First-principles data

Within DFT (PBEsol), yttrium-doped HfO2, monoclinic P21/c polymorph, 6.25% cation-site substitution, 1.56% of O sites vacant as compensation (in-plane cell vectors of the polar phase's (001) plane scaled by +3% biaxial strain, own orientation of lowest energy, one special quasi-random Hf30Y2O63 cell) (remark: not checked against measurements) is found to have a shortest edge of the pseudocubic cell of 5.095 Å, a middle edge of the pseudocubic cell of 5.184 Å and a longest edge of the pseudocubic cell of 5.398 Å.
Within HSE06 hybrid DFT, monoclinic ZrO2 of space group P21/c doped with Al (3.12% of cation sites) and Ga (3.12% of cation sites), compensated by vacancies on 1.56% of O sites (0 GPa, Zr30AlGaO63 quasirandom supercell, single configuration) (remark: not checked against measurements) is found to have a shortest edge of the pseudocubic cell of 5.144 Å, a middle edge of the pseudocubic cell of 5.161 Å and a longest edge of the pseudocubic cell of 5.327 Å.
Within r2SCAN meta-GGA, the nonpolar orthorhombic Pbcn polymorph of Hf0.5Zr0.5O2 at cation fractions of 12.5% In and 12.5% Ta (0 GPa, Hf12Zr12In4Ta4O64 quasirandom supercell, single configuration) (remark: not checked against measurements) is found to have a shortest edge of the pseudocubic cell of 4.915 Å, a middle edge of the pseudocubic cell of 5.226 Å and a longest edge of the pseudocubic cell of 5.750 Å.
Within r2SCAN meta-GGA, Ti-doped tetragonal Hf0.5Zr0.5O2 (P42/nmc) with 6.25% of the cation sites substituted (in-plane cell vectors of the polar phase's (001) plane scaled by -1% biaxial strain, own orientation of lowest energy, one special quasi-random Hf15Zr15Ti2O64 cell) (remark: not checked against measurements; the tetragonal cell has distorted in this method) is found to have a shortest edge of the pseudocubic cell of 4.980 Å, a middle edge of the pseudocubic cell of 5.130 Å and a longest edge of the pseudocubic cell of 5.212 Å.